DFT results

amorphous InGaZnO4 of low density (4.75 g/cm³), O atom (bonded to 2 Ga and 2 Zn; 2.82 Å from the defect) at an O vacancy holding one H (charge -1; as H on metal; the missing O was bonded to 1 In, 1 Ga and 1 Zn; nearest metals In at 2.0 Å, Zn at 2.0 Å, Ga at 2.0 Å, Ga at 3.0 Å and Zn at 3.7 Å)
functional: r2SCAN
remark: such values missed their lab check; a learned potential made the glass; it may ionize in a larger cell; metals trap two of the electrons, and in HSE06 such forms are almost never as stable as charge +1
quadrupole coupling C_Q of ¹⁷O: -2.83 MHz
field-gradient asymmetry η: 0.87